Calculated properties

compound & case & theory & remark & In 3d5/2 BE shift from the substrate signal [eV] \\
\hline
bare bixbyite In2O3(111) & surface In atom (bonded to 5 O, and to O of the adsorbate; 1.0 Å below the adsorbate-free surface's top heavy atom; one of 2 alike) beside intact adsorbed acetylacetone (enol), coverage 0.56 per nm² & PBEsol ΔSCF on r2SCAN+rVV10 geometries & at best metastable, as a reacted form is lower & 0.10 \\